First-principles data

Ni2Pt2As5 (0001) [P-6m2], non-spin-polarized by r2SCAN meta-GGA => surface energy σ 0.49 J m-2
AcCuSb2 (112) [I4/mmm] by r²SCAN+rVV10 => surface energy σ 0.88 J m-2
Zr5Pt2In4 (110) [Pbam] by r2SCAN meta-GGA => surface energy σ 1.59 J m-2
anti-CdI2-type Ti2O [P-3m1], (01-11) surface by r2SCAN meta-GGA => surface energy σ 1.82 J m-2